InScTe$_{3}$ in Cmc2$_{1}$, no. 36 / Meep, on r2SCAN with the gap of HSE06 / flat-lens zone efficiency at λ = 365 nm 12.2 %
SrPb2(BO3)2 in P-3 / Meep, on r2SCAN+rVV10 with the gap of HSE06 / flat-lens zone efficiency at λ = 365 nm 52.4 %
AlN / Meep, on r2SCAN+rVV10 with the gap of HSE06 / flat-lens zone efficiency at λ = 365 nm 60.7 %
As$_{2}$MgO$_{6}$ in P-31m, no. 162 / Meep, on r2SCAN with the gap of HSE06 / flat-lens zone efficiency at λ = 365 nm 42.7 %
O$_{5}$STe in P-1, no. 2 / Meep, on r2SCAN with the gap of HSE06 / flat-lens zone efficiency at λ = 365 nm 51.3 %
AsO$_{4}$Tl$_{3}$ in P6$_{3}$, no. 173, gap: G0W0, wavelength: 365, pitch: 164, height: 292 / Meep, on r2SCAN with the gap of G₀W₀@r2SCAN / flat-lens zone efficiency at λ = 365 nm 69 %
As$_{2}$Be$_{2}$Mg in P-3m1, no. 164, gap: own, wavelength: 365, pitch: 164, height: 292 / Meep, on r2SCAN / flat-lens zone efficiency at λ = 365 nm 18.9 %
Ca3Zr2O7 in Cmcm / Meep, on r2SCAN with the gap of HSE06 / flat-lens zone efficiency at λ = 365 nm 56.3 %
La$_{2}$O$_{5}$Zn$_{2}$ in Pnma, no. 62 / Meep, on r2SCAN with the gap of HSE06 / flat-lens zone efficiency at λ = 365 nm 65.3 %
BaMgO$_{8}$Si$_{2}$Sr$_{2}$ in P-3m1, no. 164 / Meep, on r2SCAN with the gap of HSE06 / flat-lens zone efficiency at λ = 365 nm 34.7 %
AlGeTe in R-3m, no. 166 / Meep, on r2SCAN with the gap of HSE06 / flat-lens zone efficiency at λ = 365 nm 11.5 %
cubic BaO$_{3}$Zr in Pm-3m, no. 221 / Meep, on r2SCAN with the gap of HSE06 / flat-lens zone efficiency at λ = 365 nm 66.3 %
Al$_{2}$GaN$_{3}$ in Cm, no. 8 / Meep, on r2SCAN with the gap of HSE06 / flat-lens zone efficiency at λ = 365 nm 68.6 %
BiTaO4 in Pnna / Meep, on r2SCAN with the gap of HSE06 / flat-lens zone efficiency at λ = 365 nm 83.1 %
Mg$_{3}$O$_{6}$W in P2$_{1}$/c, no. 14 / Meep, on r2SCAN with the gap of HSE06 / flat-lens zone efficiency at λ = 365 nm 73.2 %
KScTe$_{4}$ in P4/nbm, no. 125 / Meep, on r2SCAN with the gap of HSE06 / flat-lens zone efficiency at λ = 365 nm 12.2 %
La$_{5}$N$_{9}$Si$_{3}$ in Cmce, no. 64 / Meep, on r2SCAN with the gap of HSE06 / flat-lens zone efficiency at λ = 365 nm 45.3 %
Rb$_{3}$Se$_{5}$ in P1, no. 1 / Meep, on r2SCAN with the gap of HSE06 / flat-lens zone efficiency at λ = 365 nm 15.6 %
Ba$_{3}$Ge$_{6}$N$_{4}$O$_{9}$ in P3, no. 143 / Meep, on r2SCAN with the gap of HSE06 / flat-lens zone efficiency at λ = 365 nm 44.3 %
O$_{2}$RbTl in R-3m, no. 166 / Meep, on r2SCAN with the gap of HSE06 / flat-lens zone efficiency at λ = 365 nm 27.3 %
Ag$_{2}$BeSiTe$_{4}$ in I-4, no. 82 / Meep, on r2SCAN with the gap of HSE06 / flat-lens zone efficiency at λ = 365 nm 11.7 %
Sc2GeO5 in C2/c / Meep, on r2SCAN with the gap of HSE06 / flat-lens zone efficiency at λ = 365 nm 49.4 %
Ba$_{2}$O$_{5}$Sc$_{2}$ in Pbam, no. 55 / Meep, on r2SCAN with the gap of HSE06 / flat-lens zone efficiency at λ = 365 nm 60.7 %
CaGeO$_{5}$Zr in P-1, no. 2 / Meep, on r2SCAN with the gap of HSE06 / flat-lens zone efficiency at λ = 365 nm 45.9 %
Ag2SiO3 in P212121 / Meep, on r2SCAN with the gap of HSE06 / flat-lens zone efficiency at λ = 365 nm 47.4 %
B$_{4}$Mg in Pnma, no. 62, gap: HSE06, wavelength: 365, pitch: 164, height: 292 / an index that was given by hand (remark: with an index that was given by hand) / flat-lens zone efficiency at λ = 365 nm 13 % / thin-film refractive index (n) at λ = 365 nm 3.00 / film extinction coefficient at 365 nm 0.81